Calculated properties

YReB₄ in Cmmm
functional: DFT (PBE)
mass density: 8.49 g/cm³
ΔE vs. competing phases: -8 meV atom⁻¹
cohesive energy Ec: 6.76 eV per atom
DOS(EF): 0.31 per eV per atom